First-principles data

formula  space group  system  method  density of states within about 0.4 eV of the Fermi level [states/eV per atom]
In3Pt2  P-3m1  substitutional Ga on the Pt site, 1 in every 12 substituted  r2SCAN  0.233